C6N6NiPt (space group Fm-3m)
functional: DFT-r2SCAN
density: 2.42 g/cm³
energy above competing phases: 349 meV/atom
cohesive energy: 5.73 eV/atom

Ca7ZrIrZn (space group Cmcm)
functional: DFT-r2SCAN
density: 3.03 g/cm³
energy above competing phases: 14 meV/atom
cohesive energy: 3.12 eV/atom
states at Fermi level: 0.96 per eV per atom

GeHfTe (space group P4/nmm)
functional: r2SCAN+D4
density: 9.03 g/cm³
energy above competing phases: -30 meV/atom
states at Fermi level: 0.20 per eV per atom
experiment: density 9.88 g/cm³ (tetragonal, X-ray density)

Ge3STe5 (space group Cc)
functional: DFT-r2SCAN
density: 4.47 g/cm³
energy above competing phases: 20 meV/atom
cohesive energy: 2.96 eV/atom

Li2Ni19Si6O32 (space group C2/m)
functional: DFT-r2SCAN
density: 5.58 g/cm³
energy above competing phases: 15 meV/atom
cohesive energy: 5.35 eV/atom

Mg2Ti5N7 (space group C2/m)
functional: DFT-r2SCAN
density: 4.80 g/cm³
energy above competing phases: 0 meV/atom
cohesive energy: 6.05 eV/atom
states at Fermi level: 0.25 per eV per atom

Ba2Ge3O8 (space group P-3)
functional: DFT-r2SCAN
density: 5.08 g/cm³
energy above competing phases: 109 meV/atom
cohesive energy: 5.20 eV/atom

LiGa2Al4SnAs7 (space group R3m)
functional: DFT-r2SCAN
density: 4.22 g/cm³
energy above competing phases: 15 meV/atom
cohesive energy: 3.52 eV/atom